[r2SCAN+U] Ni3SiO5 (space group R-3m): theoretical density = 5.59 g/cc, E_hull (compound itself excluded from the hull) = 0 meV atom⁻¹
[r2SCAN] ScRuN (space group P4/mmm): theoretical density = 7.19 g/cc, E_hull (compound itself excluded from the hull) = 167 meV atom⁻¹, cohesive energy of the solid = 6.32 eV per atom
[HSE06 fit to orders, Monte Carlo] Cu2O(SeO4) (space group C2/c), transition: Néel: antiferromagnetic ordering temperature T_N by HSE06 total-energy mapping = 36 K
[r2SCAN+U] MnFe6In3GaTiO18 (space group Pnn2), (001) surface: surface formation energy = 1.36 J m⁻²
[PBEsol] Sc3NbFe6Al2 (space group Cm) (remark: the magnetic order is undecided): net spin moment = 0.47 Bohr magnetons per atom
[r2SCAN+rVV10] BiRuTaO7 (space group P21/c): theoretical density = 7.95 g/cc, cohesive energy of the solid = 5.54 eV per atom
[r2SCAN+rVV10] Rh2SiSe5 (space group P2/m): theoretical density = 6.26 g/cc, E_hull (compound itself excluded from the hull) = -30 meV atom⁻¹, cohesive energy of the solid = 4.32 eV per atom
[r2SCAN] Ni2Pd11Sb2 (space group C2/m): heat of formation = -0.22 eV per atom
[r2SCAN+rVV10] MoMnSb2 (space group Cm) (remark: the magnetic order is undecided): net spin moment = 0.82 Bohr magnetons per atom
[r2SCAN+DMFT at 600 K, paramagnetic] Cu3MgSi4O12 (space group Pmna), double counting: following, bands: r2scan, kelvin: 600: largest long-time local moment (z component, paramagnetic DMFT) = 0.87 μB, largest DMFT instantaneous on-site magnetic moment (z component) = 0.94 μB
[r2SCAN+rVV10] K2Tl2Bi (space group C2/c): theoretical density = 6.34 g/cc, cohesive energy of the solid = 2.09 eV per atom
[r2SCAN] Nb3Fe10Ga7 (space group Immm): largest site-resolved magnetic moment = 2.39 μB, saturation magnetisation μ_0M_s = 0.00 T, absolute spin polarisation at the Fermi level = 0.00 %, energy change from FM to the most stable non-FM ordering = -99 meV per magnetic atom
[r2SCAN+rVV10] Zn2AlPN4 (space group Pc): heat of formation = -0.92 eV per atom
[r2SCAN] Au4ZnGa7 (space group P-43m), (111) surface: surface formation energy = 0.77 J m⁻²
[r2SCAN+U] Ni2IrO4 (space group Immm): energy of the lowest non-altermagnetic order relative to the lowest altermagnetic order = -1.1 meV per magnetic atom
[r2SCAN] TaPtCu (space group Pnma): heat of formation = -0.42 eV per atom